Computed values

[r2SCAN] rutile TiO2 (space group P42/mnm), interstitial Ag (remark: the spin is unsure; a lower state may be missing): unpaired-spin count for q = +3 = 0.0
[RPBE] the Al vacancy on Al-terminated D022 Al3Ti(103), ideal cut, lowest-energy termination (remark: the same calculation in r2SCAN missed its lab check on pure metals' adatoms; uses lower magnetic states in which it wasn't relaxed; this ideal face wouldn't be stable in equilibrium): barrier height for migration along the [010] direction = 0.54 eV, migration barrier across [010] = 1.24 eV
[transition-state theory on HSE06-D3(BJ)//r²SCAN+rVV10] OH-terminated SiO2(101) (α-cristobalite, single silanols, 4.9 OH nm⁻²), etch step (*O)Si(CH3)3 + H2O(g) → *OH + Si(CH3)3(OH)(g) (H2O breaking the last Si-O back bond), 1.63 nm² surface cell (remark: r2SCAN+rVV10 missed its lab check on barriers): log10 of the forward rate per vacant site (s⁻¹) from the gas at a reactant partial pressure of 1 Torr and 25 °C = -19.1, log10 of the forward rate per vacant site (s⁻¹) from the gas at a reactant partial pressure of 1 Torr and 250 °C = -10.5, log10 of the forward rate per vacant site (s⁻¹) from the gas at a reactant partial pressure of 1 Torr and 600 °C = -5.8, log10 k (k in s⁻¹, reaction from the adsorbed state, 25 °C) = -17.0, log10 k (k in s⁻¹, reaction from the adsorbed state, 250 °C) = -4.5, log10 k (k in s⁻¹, reaction from the adsorbed state, 600 °C) = 2.2
[rev-vdW-DF2//r²SCAN+rVV10] bare Cu(111) surface, reaction [C4H9N]H* + RuO4 → [C4H9N]ORuO2(OH)* at a full inhibitor layer of butylamine (bound by BuNH2 → C4H10N* + ½ H2; 6.1 per nm²), 1.48 nm² supercell (remark: not checked against measurements; an unconfirmed saddle): transition-state energy referenced to the reactants at infinite separation = 0.54 eV
[PBE0-D3(BJ)//ωB97X-D3(BJ)] gas-phase dissociation TaCl4(OEt) → TaCl3(OEt) + Cl (remark: not checked against measurements): bond cleavage energy at 0 K = 3.90 eV
[r²SCAN + transition-state theory with a kT/h prefactor] a regular O atom near the interface of amorphous HfO2 on amorphous InGaZnO4, 0.8 Å into the amorphous HfO2 from interface 1, total charge +1, reaction: O-H → H on another O, sought towards the channel's middle (remark: one path at one site in one model; the products have a lower arrangement; not checked against measurements): log10 of the backward rate constant in s⁻¹, including ZPE correction, at 125 °C = 7.4, log10 of the backward rate constant in s⁻¹, including ZPE correction, at 400 °C = 9.9
[rev-vdW-DF2] solid Si4O4Cl8 (SMILES Cl[Si]1(Cl)O[Si](Cl)(Cl)O[Si](Cl)(Cl)O[Si](Cl)(Cl)O1), P-1 phase, molecular solid, 1 formula unit in each primitive cell (remark: this method missed its lab check on differences between like compounds; melting and decomposition are ignored; a very soft mode may overstate the entropy and pressure; this functional's sublimation energies depend on the pseudopotentials): log₁₀(P_sat/Pa) at 25 °C = -0.5, log₁₀(P_sat/Pa) at 75 °C = 2.2, log₁₀(P_sat/Pa) at 125 °C = 4.1, T_subl at p_sat = 1 Torr = 347 K
[rev-vdW-DF2//r²SCAN+rVV10] clean (100)-oriented TiN surface, reaction Mo(NtBu)2(NMe2)2 → Mo(NtBu)2(NMe2)* + NMe2* (Mo(NtBu)2(NMe2)2 = bis(tert-butylimido)bis(dimethylamido)molybdenum) at a full inhibitor layer of 3-hexyne (bound by hexyne → C6H9* + ½ H2; 2.8 per nm²), less one molecule per cell,, 1.78 nm² supercell (remark: not checked against measurements; from a constrained structure, not a true saddle): transition-state energy referenced to the reactants at infinite separation = 0.74 eV, transition-state energy relative to the adsorbed state = 1.64 eV, ΔE_TS, inhibited minus uninhibited surface, each at its best site = 2.92 eV
[r2SCAN] tetragonal (P42/nmc) ZrO2:Pb with Pb at a cation-site fraction of 9.38% and compensating V_O at an O-site fraction of 4.69%, stress-free, Zr29Pb3O61 SQS supercell, one configuration (remark: the same calculation in r2SCAN+rVV10 missed its lab check; the tetragonal cell is distorted, and is tetragonal only on average): total energy relative to the ferroelectric orthorhombic phase (Pca21) = -21.7 meV per formula unit
[PBE0-D3(BJ)] gas-phase reaction CrO2Cl2 + NH3 → CrO2Cl(NH2) + HCl (remark: not checked against measurements): ΔH_298K for the reaction = 20.9 kJ/mol, ΔrS(298 K, 1 bar) = -2 J/(mol K)
[optB88-vdW//rev-vdW-DF2] Mo(110) surface step EtC₅H₄(a) + O(a) → cyclo[C(CHCH3)CHCHCHCH](a) + OH(a) (remark: the same calculation in rev-vdW-DF2 missed its lab check): activation barrier with respect to the separately adsorbed reactants = 1.19 eV
[rev-vdW-DF2] 5-layer stack of MoS2 in AbA BcB CaC BcB CaC stacking, stacking notation starts at the bottom, capitals mark anions (remark: not checked against measurements): unit-cell parameter frozen at the single-layer value = 3.163 Å, interlayer binding energy per van der Waals gap = 22.66 meV/Å², potential step (top vacuum minus bottom vacuum) = -126.0 mV, vertical 2D polarization (up is positive) = -1.116 pC/m
[PBEsol + Boltzmann transport with a constant mean free path] B2Co2La (space group I4/mmm), r2SCAN-relaxed structure (remark: the same calculation in r2SCAN missed its lab check): apparent carrier concentration from the magnitude of the mean Hall coefficient at 295 K = 3.39 ×10²² cm⁻³, Hall mobility per nm of mean free path at 295 K = 1.31 cm² V⁻¹ s⁻¹
[CCSD(T)//ωB97X-D3(BJ)] gas-phase dissociative electron attachment e⁻ + Br2 → Br⁻ + Br, parent molecule: bromine (remark: not checked against measurements): thermodynamic energy threshold E_thr at 0 K = -1.42 eV
[r2SCAN] amorphous indium gallium oxide with an atomic In:Ga ratio of 1:1, In atom (bonded to 7 O at 2.05 to 2.42 Å), quenched, defect-free, sample ID 1 (remark: such values missed their lab check, which had only other elements; a learned potential made the glass): ¹¹⁵In nuclear quadrupole coupling constant (C_Q) = -318 MHz, asymmetry parameter of the nuclear quadrupole interaction = 0.11
[r²SCAN-D4//PBE0-D3(BJ)] gas-phase reaction YCp2(SiH3) → YCp2 + SiH3 (remark: not checked against measurements): bond dissociation enthalpy (BDE) at 298 K = 256.7 kJ/mol
[ωB97X-D3(BJ)] gaseous Mo(O)MeCl⁺, doublet, cation of: chloro(methyl)oxomolybdenum: charge on the Mo atom from Hirshfeld population analysis (HPA) = 1.05 e, charge on the O atom from Hirshfeld population analysis (HPA) = -0.17 e, methyl ligand charge (Hirshfeld) = 0.11 e, charge on the Cl atom from Hirshfeld population analysis (HPA) = 0.00 e, Hirshfeld spin density on Mo = 0.94, Hirshfeld spin density on O = -0.03
[r²SCAN on r²SCAN+rVV10 geometries] amorphous AlN, reaction Al-N + H2 → Al-H + H-N of one molecule with one Al-N bond, at one 2.04 Å bond picked for a low transition state, with the attacked Al bonded to 4 N, and the leaving N to 4 Al at angles of 87°, 114° and 116° to the bond (remark: barely checked against measurements; a learned potential made the glass; probably about 0.2 eV too low, to judge by coupled cluster on molecules; the search is unsure in glasses with a metal): relative TS energy ΔE_TS (w.r.t. the gas-phase reactant and guest-free glass) = 0.85 eV, activation barrier ΔE‡ referenced to the molecule's most stable precursor state at the bond = 0.31 eV
[HISS] a Si dangling bond (backed by three O) with added H near the interface of SiO2 on Si(001) (model 2), 2.6 Å into the amorphous SiO2 from interface 1 (remark: one site in one model; a lower structure may be missing; the same calculation in HSE06 missed its lab check): energy of the passivation reaction with respect to free H2 molecules, for a Fermi level at the center of the Si bandgap (negative values exothermic) = -2.06 eV
[ωB97M-V//ωB97X-D3(BJ)] fragmentation of gaseous GeF(NH2)2⁺ to Ge(NH2)2⁺ and a neutral F atom (remark: not checked against measurements): energy of dissociation at 0 K = 4.81 eV
[HISS] an O vacancy in amorphous InGaZnO4 of low density (5.53 g/cm³), 168-atom sample no. 6, Fermi level at the conduction band minimum, against ½O2 (remark: a learned potential made the glass; not checked against measurements): E_form (q = 0, most stable site) = 2.50 eV
[HSE06] monoclinic HfO2 (space group P21/c), B-on-Hf substitution, charge +1, spin 1, about C1 symmetry, nucleus: O with 3 Hf at 2.21 to 2.28 Å and 2 O at 2.51 to 2.53 Å, with the most spin (remark: a lower, rearranged state exists): a_iso(¹⁷O) = -24.7 MHz, ¹⁷O dipolar hyperfine coupling T (A∥ = a_iso + 2T) = -62.7 MHz, ¹⁷O nuclear quadrupole coupling e²Qq/h = -14.4 MHz, nuclear quadrupole coupling asymmetry η = 0.07, Voronoi atomic spin population ρ = 0.848 electrons, integrated s spin density inside the atomic PAW sphere = 0.012 electrons
[harmonic transition-state theory on RPBE//rev-vdW-DF2] reaction Ir(MeCp)(chd)* + O* → Ir(cyclo[C(CH2)CHCHCHCH])(chd)* + OH* on Ir(211), chd: 1,3-cyclohexadiene: log10 of the forward rate constant in site⁻¹ s⁻¹ at 200 °C and unit coverages = -13.4, log10 of the forward rate constant in site⁻¹ s⁻¹ at 300 °C and unit coverages = -8.9, log10 of the forward rate constant in site⁻¹ s⁻¹ at 400 °C and unit coverages = -5.7
[r2SCAN] O vacancy in the vicinity of the a-InGaZn4O7/a-Al2O3 interface, interface 1, depth 3.0 Å into a-Al2O3, first shell of 3 Al, Fermi energy at the a-InGaZn4O7 VBM, molecular O2 as reference (remark: one site in one model; includes a wider rearrangement of the stack; not converged with the cell's size; not checked against measurements): defect formation energy in charge state +1 = 5.21 eV